Simulation summary

| formula | symmetry | functional | result |
|---|---|---|---|
| RbGdMnSe₃ | Cmcm | r²SCAN+rVV10 shifted to the HSE06 gap | refractive index for 589 nm light polarised parallel to the a-axis 2.48; index of refraction for b-polarized light (589 nm) 2.26; refractive index n in the crystallographic c direction at λ = 589 nm 2.51 |
| Y₂TiIr₄Ga₃ | P4̄m2 | r2SCAN | ε2 at 3 eV excluding the intraband (Drude) term 15; ε2 at 5 eV excluding the intraband (Drude) term 8.3 |
| RaPb(SO₄)₂ | Pmc2₁ | r2SCAN | effective mass of holes in the b direction 9.4 m₀; mh* (∥ a) 9.6 m₀; hole eff. mass (c direction) 13 m₀ |
| CaInUCl₆ | P3̄1c | r²SCAN+U | mean Bader charge on calcium atoms 1.60 e; mean Bader charge on indium atoms 0.85 e; mean Bader charge on uranium atoms 2.14 e; mean Bader charge on chlorine atoms -0.76 e |
| CaPtZnAl₂ | I4mm | r2SCAN | Fermi-level DOS including spin-orbit effects 0.46 per eV per atom; atomization energy per atom with SOC 3.88 eV/atom |
| RbNb₃O₆(TeO₃)₂ | Pbcm | r2SCAN | conduction-band effective mass 1.40 m₀ |
| MnScInF₆ | P312 | HSE06 | largest magnitude of the magnetisation integrated over one Mn-centred atomic sphere 4.29 μB |
| AgHf(BO3)2 | C2/c | r2SCAN | number of 2p electrons per oxygen atom in filled states 4.9; O 2p-band center vs. VBM (occupied states) -3.54 eV |
| Y₂Pt₄AuSi₃ | P4̄m2 | r2SCAN | ΔEf -1.00 eV/atom |
| Ir₄Zn₂SnGe | P4/mmm | r2SCAN | colour parameter L* 74; color coordinate a* 2; b* 4; C* 4 |
| SrRuO₃ | R3̄c | r2SCAN | σ_abs/V for a small spherical nanoparticle in water at λ = 400–700 nm 12 μm²/μm³; σ_abs/V for a small spherical nanoparticle in water at λ = 700–1350 nm 19 μm²/μm³ |
| Ba(SH)I | P63mc | r²SCAN+rVV10 | ab-plane effective electron mass 0.82 m₀; electron mass parallel to the c-axis 0.67 m₀ |
| Fr₄AmO₅ | C2 | r²SCAN shifted to the HSE06 gap | refractive index extrapolated to infinite wavelength 1.92; high-frequency dielectric constant 3.68; refractive index at 589 nm 2.00; Δn(λ → ∞) 0.130; 589 nm birefringence 0.156; lowest photon energy with direct absorption coefficient α_dir ≥ 1 μm⁻¹ 2.27 eV |
| Co₂(AsO₄)(OH) | Pnnm | HSE06 | calculated band gap 3.52 eV |
| CaTa₂O₆ | P4₂/mnm | r2SCAN | Ca-site Vzz -3.18 ×10²¹ V/m²; Ca quadrupolar asymmetry parameter ηQ 0.82; Ca NQCC (absolute value) 3.14 MHz; frequency of the uppermost Ca NQR line 0.624 MHz; Ta-site Vzz 5.31 ×10²¹ V/m²; Ta quadrupolar asymmetry parameter ηQ 0.94 |
| HfZrRu₂ | P4/mmm | r2SCAN | ε2 at 0.5 eV excluding the intraband (Drude) term 24; ε2 at 0.75 eV excluding the intraband (Drude) term 38; ε2 at 1 eV excluding the intraband (Drude) term 27; ε2 at 1.25 eV excluding the intraband (Drude) term 24; ε2 at 1.5 eV excluding the intraband (Drude) term 22; ε2 at 2 eV excluding the intraband (Drude) term 23 |
| FrGdHgSe3 | Cmcm | r²SCAN+rVV10 | average Bader volume per Fr atom 41.8 Å^3; average Bader volume per Gd atom 17.5 Å^3; average Bader volume per Hg atom 24.2 Å^3; average Bader volume per Se atom 36.1 Å^3 |
| Sc₆RhAs₂ | P6̄2m | r2SCAN | minimum scandium–rhodium bond distance d_min 2.66 Å; minimum scandium–arsenic bond distance d_min 2.82 Å |
| SrPd₂Al | P6₃/mmc | r2SCAN | Pd NQCC (absolute value) 89.6 MHz; frequency of the uppermost Pd NQR line 26.9 MHz; Al-site Vzz 3.20 ×10²¹ V/m²; Al quadrupolar asymmetry parameter ηQ 0.00; Al NQCC (absolute value) 11.3 MHz; frequency of the uppermost Al NQR line 3.40 MHz |
| Na₂Pb₃ThTe₆ | C2/m | r²SCAN+rVV10 | number of 5s electrons per tellurium atom in filled states 1.7; Te 5s-band center vs. VBM (occupied states) -10.42 eV; number of 5p electrons per tellurium atom in filled states 4.6; Te 5p-band center vs. VBM (occupied states) -1.80 eV |
| Sr2Fe(CO3)F5 | P21/c | r²SCAN+U | mean Bader charge on strontium atoms 1.74 e; mean Bader charge on iron atoms 2.10 e; mean Bader charge on carbon atoms 2.37 e; mean Bader charge on oxygen atoms -1.31 e; mean Bader charge on fluorine atoms -0.80 e |
| C16H22N2 | P-1 | r²SCAN+rVV10 | hydrostatic pressure coefficient of the energy gap -71.8 meV/GPa; calculated derivative of the band gap with respect to ln V 0.89 eV; calculated logarithmic volume derivative of the minimum direct bandgap 0.47 eV; bulk modulus under hydrostatic loading 12.4 GPa |
| Sr₂Pd₂Au | Immm | r2SCAN | intraband plasma frequency 4.12 eV; root mean square (RMS) electron velocity on the Fermi surface 7.24 ×10⁵ m/s; interconnect figure of merit ρλ 21.4 ×10⁻¹⁶ Ω m²; lowest Drude plasma frequency 3.50 eV; Drude plasma energy (maximum over directions) 4.66 eV; resistivity × MFP along the best axis 16.5 ×10⁻¹⁶ Ω m² |
| CsCuSnF6 | P312 | r2SCAN | ΔEf -2.46 eV/atom |